{"compound": "aqueous deprotonation step [WO(O₂)₂(OH)(H₂O)]⁻ → [WO(O₂)₂(OH)₂]²⁻ + H⁺", "system": "ligand, in any protonation state: peroxide", "method": "PBE0-D3(BJ)/SMD//B3LYP-D4 with no outer waters and a literature proton hydration energy", "remark": "the same calculation in ωB97M-V/SMD missed its lab check; the method's mean absolute error on like measurements is 4.1 log units", "pKa at 25 °C": 15.0}